formula & symmetry & method & result & observed \\
\hline
nickel vanadium oxide (NiVO$_{3}$) & #63 & hybrid DFT (HSE06) & calculated minimum direct band gap 3.79 eV & - \\
vanadium bromide (VBr$_{5}$) & #59 & hybrid DFT (HSE06) & calculated minimum direct band gap 1.62 eV & - \\
potassium molybdenum fluoride (KMoF$_{4}$) & #15 & hybrid DFT (HSE06) & calculated minimum direct band gap 3.74 eV; density 3.49 g/cm³ & - \\
strontium aluminum selenide (SrAl$_{2}$Se$_{4}$) & #66 & hybrid DFT (HSE06) & calculated minimum direct band gap 4.15 eV & - \\
InGaO3 & P63/mmc & DFT-PBE & calculated minimum direct band gap 1.56 eV & InGaO3 (β-Ga2O3 type, C2/m): band gap 3.3 eV (approximate) \\
lead sulfide (PbS) & #62 & hybrid DFT (HSE06) & calculated minimum direct band gap 1.43 eV & PbS (rocksalt, Fm-3m): smallest direct gap 0.41 eV (300 K) \\
Ca3B2N4 & Immm & r2SCANh & calculated minimum direct band gap 2.61 eV; density 2.69 g/cm³; E$_{compound}$ − E$_{competing}$ phases 98 meV per atom & Ca3B2N4 (β, cubic, Im-3m): density 2.511 g/cm³ (calculated from X-ray cell) \\
lithium silver indium selenide (LiAgIn$_{2}$Se$_{4}$) & #82 & hybrid DFT (HSE06) & calculated minimum direct band gap 1.78 eV & - \\